{"compound": "layer of adsorbed N atoms on Si-terminated ZrSi2(021) (c < a < b setting)", "system": "in-plane cell area 0.92 nm²", "method": "optB88-vdW//rev-vdW-DF2", "remark": "not checked against measurements; the surface itself rearranges; at best metastable in rev-vdW-DF2; lies above a mixture of thinner and denser layers in rev-vdW-DF2", "mean formation energy per adsorbate (15.3 per nm², against N2(g)) [eV]": -1.06}
{"compound": "SiC-capped fcc Rh(100) with a thin, melt-quenched cap", "system": "layer atom density 43 per nm², sample mean (N = 2), simulation cell area 116 Å²", "method": "LAK + Boltzmann transport", "remark": "the same calculation in r2SCAN missed its lab check; a learned potential made the layer", "diffuseness 1 - p of electron scattering (share of drift momentum lost, 0 if specular)": 0.627, "added resistivity times thickness per surface of a thick film [μΩ cm nm]": 4.14}
{"compound": "CN/Al3Ti(110) adlayer system with Al termination", "system": "in-plane cell area 1.4 nm²", "method": "RPBE//rev-vdW-DF2", "remark": "not checked against measurements; the surface itself rearranges", "mean formation energy per adsorbate (2.9 per nm², against CH4(g), NH3(g) and H2(g)) [eV]": 2.61, "mean formation energy per adsorbate (4.3 per nm², against CH4(g), NH3(g) and H2(g)) [eV]": 2.57}
{"compound": "C2H4 adsorbed on H-terminated Si(100)-(2×1) with one H per dimer atom", "system": "not dissociated, surface concentration 0.85E14 cm-2", "method": "r²SCAN+rVV10", "remark": "at best metastable, as a reacted form is lower in r2SCAN+rVV10", "deformation energy of the surface [eV]": 0.00, "deformation energy of the adsorbate [eV]": 0.00, "interaction energy of the deformed adsorbate and surface [eV]": -0.15, "nonlocal dispersion term of the adsorption energy [eV]": -0.12, "zero-point energy change on adsorption [eV]": 0.02, "highest harmonic wavenumber of the adsorbate [cm-1]": 3217}
{"compound": "2×1-reconstructed Si(001) with rebonded SB steps and no spectator adsorbates", "system": "reaction H* + H* → H2(g) (recombinative desorption) at two neighbouring rebonded atoms at a step's foot (Si-H and Ge-H), A = 4.73 nm² per surface cell", "method": "r²SCAN+rVV10", "remark": "a structure isn't fully relaxed; the steps were kept buckled, though a level form with spins is lower in some methods", "zero-point correction to the activation barrier [eV]": -0.07, "zero-point correction to the reaction energy (to the separated products) [eV]": -0.16}
{"compound": "osmium", "space_group": "P6_3/mmc", "system": "free-standing 0.95 nm diameter [10-10] nanowire, 24 atoms in one repeat length", "method": "r2SCAN meta-GGA", "remark": "magnetic here, unlike the bulk, perhaps spuriously; functionals differ widely on its moments", "largest atomic magnetic moment [μB]": 0.49, "lowest atomic magnetic moment (negative if opposed to the largest) [μB]": -0.01, "net sum of the atomic magnetic moments (per 24-atom cell) [μB]": 2.58}
{"compound": "gaseous IrF2⁺", "system": "quintet, cation of: iridium difluoride", "method": "r²SCAN-D4//ωB97X-D3(BJ)", "remark": "the triplet is spin-contaminated, so the true gap may differ much", "electronic energy of the triplet relative to the quintet [eV]": 0.41}
{"compound": "amorphous 10:1:1 indium-gallium-zinc oxide", "system": "O atom (bonded to 4 In; 3.85 Å from the defect) at an O vacancy holding two H (charge +2; as one H on metal and a hydroxyl; the missing O was bonded to 3 In; nearest metals In at 1.8 Å, In at 2.3 Å, In at 2.3 Å, In at 3.2 Å and In at 3.6 Å)", "method": "LAK on r²SCAN geometries", "remark": "such values missed their lab check; a learned potential made the glass", "quadrupole coupling C_Q of ¹⁷O [MHz]": 2.21}
{"compound": "non-polar orthorhombic (Pbcn) HfO2 with Zr on 75% of the cation sites, with the dopants filling adjacent cation planes in turn, normal to the polar phase's b axis", "system": "fully relaxed Zr24Hf8O64 supercell", "method": "HSE06 on r²SCAN+rVV10 geometries", "remark": "not checked against measurements", "energy relative to the polar Pca21 phase [meV per formula unit]": 31.9}
{"compound": "reaction [IrCl5(H2O)]²⁻ + Cl⁻ ⇌ [IrCl6]³⁻ + H2O in aqueous solution", "method": "PBE0-D3(BJ)/SMD//B3LYP-D4 with 12 explicit outer waters", "remark": "the same calculation in ωB97M-V/SMD missed its lab check; the method's mean absolute error on like measurements is 2.2 log units", "log10 of the binding constant at 25 °C": -6.4}
{"compound": "perovskite-type SrTiO3 in which calcium replaces 5 of the strontium atoms in 8 formula units", "system": "single SQS, zero stress, space group Pm, pseudocubic axes a ≤ b ≤ c", "method": "DFT-LDA", "remark": "the same calculation in r2SCAN+rVV10 missed its lab check; the perovskite cell's tilts and polarity may come from its cation order; the cell is polar, so this may be a frozen ferroelectric's response; omits the quantum motion that keeps real SrTiO3 non-polar", "soft-mode frequency along a [cm-1]": 101, "soft-mode frequency along b [cm-1]": 87, "soft-mode frequency along c [cm-1]": 117, "soft-mode share of the ionic permittivity along a": 0.56, "soft-mode share of the ionic permittivity along b": 0.14, "soft-mode share of the ionic permittivity along c": 0.15}
{"compound": "the gas-phase reaction TaEt4 → TaEt3 + Et", "method": "ωB97M(2)//PBE0-D3(BJ)", "remark": "a ground state's spin is unsure", "bond dissociation enthalpy at 298 K [kJ/mol]": 272.3}
{"compound": "am-InGaZnO4", "system": "O atom (of a hydroxyl; neighbours Ga at 1.89 Å (which has 5 O), In at 2.08 Å (5 O); H at 1.013 Å; 1.01 Å from the defect) at interstitial H (charge +1; as a hydroxyl; nearest metals Ga at 2.5 Å, In at 2.6 Å, In at 2.7 Å, In at 2.9 Å and Ga at 2.9 Å)", "method": "LAK with a full core hole on r²SCAN geometries", "remark": "such values missed their lab check; a learned potential made the glass; includes a lasting rearrangement of the glass", "shift of the onset of the O K-edge absorption (relative to the same atom without the defect) [eV]": 1.57, "shift of the centroid of the O K-edge absorption (relative to the same atom without the defect) [eV]": 1.26}
{"compound": "amorphous indium zinc oxide with an atomic In:Zn ratio of 1:3", "system": "In atom (neighbours O at 2.15, 2.20, 2.23, 2.31, 2.31 and 2.42 Å; nearest metal Zn at 2.99 Å; 2.22 Å from the defect) at an O vacancy (charge +1; the missing O was bonded to 1 In and 3 Zn; nearest metals Zn at 1.9 Å, Zn at 2.0 Å, Zn at 2.1 Å, In at 2.2 Å and Zn at 3.1 Å)", "method": "r2SCAN meta-GGA", "remark": "not checked against measurements; a learned potential made the glass; it may ionize in a larger cell; this method's Ga and In couplings were 30 to 70% too small in two measured radicals; the isotropic part lacks core polarization; this form is never the stable one in HSE06", "isotropic ¹¹⁵In hyperfine coupling [MHz]": 300, "principal ¹¹⁵In hyperfine value (smallest in size) [MHz]": 283, "principal ¹¹⁵In hyperfine value (middle in size) [MHz]": 284, "principal ¹¹⁵In hyperfine value (largest in size) [MHz]": 332}
{"compound": "Al7BN8", "space_group": "Cm", "system": "As_B, ordered phase of the alloy", "method": "r²SCAN with HSE06 band edges", "remark": "a further charge may be stable", "highest stable charge [e]": 2, "lowest stable charge [e]": -2}
{"compound": "thiophene adsorbed on diamond(100)-(2×1), with one H on each dimer atom", "system": "not dissociated, surface concentration 0.99E14 cm-2", "method": "RPBE-D3//r²SCAN+rVV10", "remark": "not checked against measurements", "adsorption energy (negative if bound) [eV]": -0.35}
{"compound": "free-standing 1T-ZrS2 monolayer with P at the S site", "method": "HSE06 hybrid DFT", "remark": "a further charge may be stable", "most stable charge with Fermi level in mid gap [e]": -1, "highest stable charge [e]": 2, "lowest stable charge [e]": -1}
{"compound": "reaction 3 Pt(MeCp)(CH3)3(g) + 1/2 Si2Cl6(g) → Pt3Si(s) + 3 cyclo[C(CH2)CHCHCHCH](g) + 9/4 C2H4(g) + 9/2 CH4(g) + 3 HCl(g)", "method": "optB88-vdW//rev-vdW-DF2", "remark": "this method missed its lab check, putting depositions too far uphill", "electronic reaction energy [eV]": -0.31, "reaction free energy with each gas at 1 bar (200 °C) [eV]": -6.81, "reaction free energy with each gas at 1 bar (300 °C) [eV]": -8.00, "reaction free energy with each gas at 1 bar (400 °C) [eV]": -9.18}
{"compound": "SiHCl3 adsorbed on bare θ-TaN(0001), ending in Ta", "system": "coverage 1.12 per nm², reacted: split into SiH (on Ta) and 3 × Cl (on Ta), 3 Si-Cl bonds opened", "method": "r²SCAN+rVV10", "remark": "this method missed its lab check; the surface is metastable, as it has a lower form; other products may be lower", "reactive adsorption energy from the gas (negative if exothermic) [eV]": -7.56}
{"compound": "antipolar Pbca HfO2 (100) slab in vacuum (8 cation layers)", "system": "indexing cell: 10.0 × 5.2 × 5.0 Å, adsorbates: none", "method": "LDA on r²SCAN+rVV10 geometries", "remark": "not checked against measurements", "surface energy (mean of both faces) [J/m2]": 2.17, "energy relative to the bulk monoclinic (P21/c) phase [meV per cation]": 474.0, "energy of the crystal that it was cut from relative to the bulk monoclinic (P21/c) phase [meV per cation]": 28.9, "magnitude of the difference between its faces' vacuum levels [eV]": 0.00}
{"compound": "CH2NH2_ads → CH2NH_ads + H_ads on silicon-terminated TiSi2(111) with the C54 structure", "method": "harmonic transition-state theory on optB88-vdW//rev-vdW-DF2", "remark": "the same calculation in rev-vdW-DF2 missed its lab check on barriers", "log10 of the forward rate constant in s⁻¹ (200 °C)": 3.9, "log10 of the forward rate constant in s⁻¹ (300 °C)": 5.4, "log10 of the forward rate constant in s⁻¹ (400 °C)": 6.4, "log10 of the backward rate constant in s⁻¹ (300 °C, per site at unit coverages)": 2.1}
{"compound": "N2_ad → 2 N_ad on Ru(10-11)", "method": "non-spin-polarized r²SCAN+rVV10//rev-vdW-DF2 in VASP", "remark": "the same calculation in rev-vdW-DF2 missed its lab check; these minima needn't be the lowest", "forward barrier from the local minimum just before the transition state [eV]": 0.887, "reverse barrier from the local minimum just after the transition state [eV]": 1.904}
{"compound": "surface step Al(Me-amd)(CH3)2(ads) → Al(Me-amd)(CH3)(ads) + CH3(ads) on the Al/Rh termination of RhAl(110)", "system": "Me-amd: N,N'-dimethylacetamidinate", "method": "harmonic transition-state theory on rev-vdW-DF2", "remark": "this method missed its lab check on barriers", "log10 of the forward rate constant in s⁻¹ (200 °C)": 11.2, "log10 of the forward rate constant in s⁻¹ (300 °C)": 11.4, "log10 of the forward rate constant in s⁻¹ (400 °C)": 11.6, "log10 of the backward rate constant in s⁻¹ (300 °C, per site at unit coverages)": 6.9, "log10 of the reaction probability per collision from the gas (300 °C)": 0.0}
{"compound": "isolated neutral Ar–Ge diatomic system", "system": "lowest-lying state found, central collision (b = 0), energy in the centre-of-mass frame", "method": "scalar-relativistic LDA", "remark": "not checked against measurements", "distance of closest approach (at 1 eV) [Å]": 2.044, "distance of closest approach (at 3 eV) [Å]": 1.827, "distance of closest approach (at 10 eV) [Å]": 1.551, "distance of closest approach (at 30 eV) [Å]": 1.289, "distance of closest approach (at 100 eV) [Å]": 0.994, "distance of closest approach (at 300 eV) [Å]": 0.733}